First-principles data

Task: estimate the HISS result for a onefold-coordinated O atom bonded to a single Hf near the interface of amorphous HfO$_2$ on monolayer WSe$_2$ (1.3 Å into the amorphous HfO2 from interface 1) (remark: one site in one model; shallow levels aren't counted).
Answer: most stable charge state for E$_F$ at the valence band maximum of monolayer WSe$_2$ 1 e and lowest-energy charge state when the Fermi level is at the conduction band edge of the WSe$_2$ monolayer -1 e